Calculated properties

- dissociative electron attachment to gas-phase POBr yielding Br⁻ and PO: CCSD(T)//ωB97X-D3(BJ) (remark: not checked against measurements) thermodynamic threshold energy at 0 K -0.25 eV